Calculated properties

According to PBEsol, B8N2AsP3Sb2 [C2] has a photon energy at which the absorption coefficient reaches 10 μm⁻¹ of 2.607 eV, a reflectance R at λ = 589 nm of 35.27 %, a n at 589 nm of 3.925, an optical constant k at λ = 589 nm of 0.031, a n at 193 nm of 2.405 and an optical constant k at λ = 193 nm of 3.078.